Simulation summary

We ran r²SCAN on YRhIn2 in Cmcm, no. 63 and found that its B_0 is 96 GPa.
When La8Sb4AsTe3 in R-3m is calculated with r2SCAN+rVV10, the 5d-projected local density of states at the Fermi level per eV per lanthanum atom is 0.59, the 4f-projected local density of states at the Fermi level per eV per lanthanum atom is 0.097, the 5s-projected local density of states at the Fermi level per eV per antimony atom is 0.002, the 5p-projected local density of states at the Fermi level per eV per antimony atom is 0.085, the 4s-projected local density of states at the Fermi level per eV per arsenic atom is 0.002 and the 4p-projected local density of states at the Fermi level per eV per arsenic atom is 0.074.
When BaCaSn3 in P4_2/mmc, no. 131 is calculated with r²SCAN, the average Bader volume of Ba is 30.8 Å3, the average Bader volume of Ca is 15.6 Å3 and the average Bader volume of Sn is 39.6 Å3.
We ran r2SCAN+U shifted to the HSE06 gap on Ba2SrFe2O6 in I4/mmm, no. 139 and found that its RI at 589 nm (polarization ⊥ c) is 2.16 and its c-axis refractive index at 589 nm is 2.07.
When Ta2MnPd9 in P4/mmm, no. 123 is calculated with r²SCAN, the DOS at the Fermi level (SOC included) is 0.23 per eV per atom.
When Mn2O3 in R-3, no. 148 is calculated with r2SCAN+U, the mean Bader effective charge Q_B of Mn is 1.82 e and the mean Bader effective charge Q_B of O is -1.21 e.
We ran r²SCAN on ZrNiRhIn in F-43m, no. 216 and found that its Zr 4d PDOS per atom integrated over occupied states is 3.0, its occupied Zr 4d band centre relative to E_F is -2.76 eV, its Ni 3d PDOS per atom integrated over occupied states is 8.8, its occupied Ni 3d band centre relative to E_F is -2.12 eV, its Rh 4d PDOS per atom integrated over occupied states is 8.4 and its occupied Rh 4d band centre relative to E_F is -2.78 eV.
When La2Cu3AuGe4 in P-4m2, no. 115 is calculated with r²SCAN, the NN Cu–Ge separation is 2.42 angstrom, the NN Au–Ge separation is 2.57 angstrom and the NN La–Ge separation is 3.27 angstrom.